Compound  Case  Method  Remark  Energy of formation from Ru(s), CH4(g) and H2(g) [eV]
Ru(CH2C(CH)CH2) adsorbed on Ru(0001) precovered with 11.8 O per nm²  in-plane cell area 1.02 nm²  rev-vdW-DF2  this method missed its lab check on clean surfaces  6.17